DFT results

compound & space group & case & method & remark & conduction-band effective mass [m_0] & experiment \\
\hline
21R-carborundum & R3m & ε_[0001] = +4.5%, uniaxial & DFT-PBEsol & - & 0.53 & unstrained SiC (alpha, wurtzite, P63mc): electron mass 0.6 m_e (300 K) \\
zinc-blende AlP & F-43m & - & DFT-r2SCAN & - & 0.32 & - \\
Al1 In2 O6 Y1 & R3 & - & DFT (LDA) & - & 0.31 & - \\
Al1 N3 Sc2 & C2/c & - & DFT-PBE & doubtful & 0.31 & - \\
Ba3PbTa2O9 & P63/mmc & - & AM05 & doubtful & 1.20 & - \\
Cd5Zn5S2Te8 & Cm & +2% biaxial strain in the (100) plane & DFT (LDA) & - & 0.07 & - \\
theta-aluminium oxide & - & (001) plane strained biaxially by -4.5%, remaining dimensions unchanged & DFT-r2SCAN & - & 0.43 & - \\
O1 Sr2 Te1 & R-3m & - & DFT (LDA) & - & 0.39 & - \\
La2 O5 Ti1 & Pnma & ε_biax = +2% in the (001) plane & DFT-r2SCAN & - & 2.33 & - \\
Cu2 In1 O4 Sc1 & C2/m & - & DFT-r2SCAN & - & 0.52 & - \\
Al2 O6 Pb1 Zr1 & P4/mmm & - & DFT (LDA) & - & 0.68 & - \\
Ge1 Pb3 S1 Se2 Te1 & - & two-dimensional structure, uniaxial ε = -0.75% along the shortest lattice translation & DFT-PBEsol & - & 0.14 & - \\